{"compound": "ordered W₂Al₀.₂₅Ga₀.₇₅", "space_group": "#71", "method": "r²SCAN", "average distance between Ga and its 10 nearest neighbours [Å]": 2.766}
{"compound": "FeAlGa", "space_group": "#43", "method": "r²SCAN", "average distance between Ga and its 10 nearest neighbours [Å]": 2.572}